Crystal	Space group	System	Theory	Electronic DOS in a window of about ±0.4 eV centered on the Fermi energy [states/eV per atom]
Y-Ru-Au compound Y5Ru2Au	#69	Ni(Au), 1 out of 4	hybrid DFT (HSE06)	0.632
ZrZn3	P63/mmc	neutral Zn-on-Zr antisite, 24-atom cell	M06-SX	0.284
magnesium iridium silicide Mg2IrSi2	#127	neutral V(Si), 40-atom supercell	DFT-PBEsol	0.248
PtSi2	Pnnm	Al substituting for Si, 1 in 16	DFT (LDA)	0.347